* LaFeSi (P4/nmm), (100) surface, 8.1 Å film: SevenNet-l3i5 (machine-learned potential) surface energy 1.0 J/m²
* CsTlClI (P4mm): LDA computed widest gap near the Fermi level 2.430 eV, computed gap between filled and empty levels 2.430 eV
* Mo$_{2}$WTaSe$_{8}$ (Pmm2), neutral W-on-Mo antisite defect ($\mathrm{W_{Mo}}$) (site 1 of 2), 24-atom supercell, elemental reference states: PBE+D3(BJ) formation energy 0.4 eV
* ZnAgPt$_{2}$ (Pmmm), neutral Pt monovacancy ($\mathrm{V_{Pt}}$), +1% biaxial strain in the (100) plane ({100} in the parent tetragonal cell), 32-atom supercell, referenced to the pure elements: PET-MAD-S 1.6 (machine-learned potential) formation energy 0.9 eV
* ordered InP$_{0.6}$Sb$_{0.4}$ (Cm), neutral In monovacancy ($\mathrm{V_{In}}$) (site 4 of 5), supercell size: 30 atoms: r2SCAN mean outward shift of the defect site's first shell of neighbours -0.429 Å, largest shift of a host atom 1.174 Å
* Zn$_{2}$MgS$_{2}$Se (P3m1), (11-20) surface, 7.9 Å thick layer: PBE ionization potential 6.1 eV
* WVN$_{2}$ (Imm2), (100) surface, 7.0 Å thick layer: vdW-DF-C09 computed band gap 0.0 eV
* VTa (Cmmm), (100) surface, 4.8 Å thick layer: LDA (remark: doubtful: it includes the strain energy of another functional's geometry) surface energy 2.7 J/m²